compound, symmetry, method, result
La2ZnGe2 (lanthanum zinc germanide), No. 12, r²SCAN, ħω_p 2.05 eV; rms Fermi velocity ⟨v_F²⟩^(1/2) 2.99 ×10⁵ m/s; interconnect figure of merit ρλ 38.9 ×10⁻¹⁶ Ω m²; min. plasma freq. 1.68 eV; ħω_p (max) 2.44 eV; ρλ product along the best axis 28.6 ×10⁻¹⁶ Ω m²
BaPd2SnSb (barium palladium tin antimonide), No. 129, r²SCAN, ħω_p 4.56 eV; rms Fermi velocity ⟨v_F²⟩^(1/2) 6.20 ×10⁵ m/s; interconnect figure of merit ρλ 15.3 ×10⁻¹⁶ Ω m²; min. plasma freq. 3.32 eV; ħω_p (max) 5.07 eV; ρλ product along the best axis 12.6 ×10⁻¹⁶ Ω m²
Pd8GaSe2 (palladium gallium selenide), No. 2, r²SCAN, ħω_p 3.30 eV; rms Fermi velocity ⟨v_F²⟩^(1/2) 3.86 ×10⁵ m/s; interconnect figure of merit ρλ 18.6 ×10⁻¹⁶ Ω m²; min. plasma freq. 2.83 eV; ħω_p (max) 3.61 eV; ρλ product along the best axis 16.0 ×10⁻¹⁶ Ω m²
CsPdPaSe3 (cesium palladium protactinium selenide), No. 11, r²SCAN+rVV10, ħω_p 0.91 eV; rms Fermi velocity ⟨v_F²⟩^(1/2) 1.37 ×10⁵ m/s; interconnect figure of merit ρλ 124 ×10⁻¹⁶ Ω m²; min. plasma freq. 0.11 eV; ħω_p (max) 1.56 eV; ρλ product along the best axis 43.5 ×10⁻¹⁶ Ω m²
Ca2Pt3Sn intermetallic, No. 166, r²SCAN, ħω_p 5.03 eV; rms Fermi velocity ⟨v_F²⟩^(1/2) 6.51 ×10⁵ m/s; interconnect figure of merit ρλ 13.5 ×10⁻¹⁶ Ω m²; min. plasma freq. 4.04 eV; ħω_p (max) 6.58 eV; ρλ product along the best axis 8.63 ×10⁻¹⁶ Ω m²
Fe2Rh9Pd intermetallic, No. 123, r²SCAN, ħω_p 4.43 eV; rms Fermi velocity ⟨v_F²⟩^(1/2) 3.01 ×10⁵ m/s; interconnect figure of merit ρλ 8.53 ×10⁻¹⁶ Ω m²; min. plasma freq. 3.24 eV; ħω_p (max) 4.92 eV; ρλ product along the best axis 7.15 ×10⁻¹⁶ Ω m²
rock-salt europium monoxide, -, r²SCAN, ħω_p 1.34 eV; rms Fermi velocity ⟨v_F²⟩^(1/2) 1.56 ×10⁵ m/s; interconnect figure of merit ρλ 53.9 ×10⁻¹⁶ Ω m²; transport spin polarization 3 %
Cs2BH4, No. 11, r²SCAN+rVV10, ħω_p 1.88 eV; rms Fermi velocity ⟨v_F²⟩^(1/2) 4.82 ×10⁵ m/s; interconnect figure of merit ρλ 67.1 ×10⁻¹⁶ Ω m²; min. plasma freq. 0.23 eV; ħω_p (max) 2.30 eV; ρλ product along the best axis 44.1 ×10⁻¹⁶ Ω m²
Ta6CrFe5 intermetallic, No. 65, r²SCAN, ħω_p 3.79 eV; rms Fermi velocity ⟨v_F²⟩^(1/2) 3.69 ×10⁵ m/s; interconnect figure of merit ρλ 13.9 ×10⁻¹⁶ Ω m²; min. plasma freq. 3.58 eV; ħω_p (max) 3.94 eV; ρλ product along the best axis 13.2 ×10⁻¹⁶ Ω m²
TiTaC (titanium tantalum carbide), No. 156, r²SCAN, ħω_p 3.89 eV; rms Fermi velocity ⟨v_F²⟩^(1/2) 3.49 ×10⁵ m/s; interconnect figure of merit ρλ 12.1 ×10⁻¹⁶ Ω m²; min. plasma freq. 3.86 eV; ħω_p (max) 3.91 eV; ρλ product along the best axis 12.0 ×10⁻¹⁶ Ω m²
Ca3Pt2Sn4 intermetallic, No. 12, r²SCAN, ħω_p 3.07 eV; rms Fermi velocity ⟨v_F²⟩^(1/2) 4.86 ×10⁵ m/s; interconnect figure of merit ρλ 27.2 ×10⁻¹⁶ Ω m²; min. plasma freq. 2.75 eV; ħω_p (max) 3.58 eV; ρλ product along the best axis 21.3 ×10⁻¹⁶ Ω m²
Ta6O, C2/m, r²SCAN, ħω_p 4.14 eV; rms Fermi velocity ⟨v_F²⟩^(1/2) 4.53 ×10⁵ m/s; interconnect figure of merit ρλ 14.1 ×10⁻¹⁶ Ω m²; min. plasma freq. 3.10 eV; ħω_p (max) 4.91 eV; ρλ product along the best axis 10.1 ×10⁻¹⁶ Ω m²